We ran r2SCAN+rVV10 on the band of the antisymmetric C-H stretch of CH2 bonded to C and three Ru (one mode per cell) at the reacting site before the step ZnEt* → Zn* + Et* (earlier: ZnEt2 dissociates at its bond to Et) on bare Ru(0001) (1.0 nm² cell) (remark: such values missed their lab check in r2SCAN+rVV10) and found that its harmonic vibrational frequency is 2398 cm^-1 and its harmonic band position after H → D exchange is 1769 cm^-1.